{"compound": "Al2Si2O7", "space_group": "C2/c", "system": "interstitial F", "method": "the study of a defect (r2SCAN, against HSE06's band edges)", "defect formation energy at mid-gap under the most favorable growth conditions [eV]": 1.61, "interstitial E_f at EF = Eg/2 (elemental chemical potential) [eV]": -1.54}
{"compound": "V20BeSi4C7", "space_group": "Cmm2", "system": "(110) surface", "method": "r²SCAN", "surface energy γ [J/m²]": 2.99}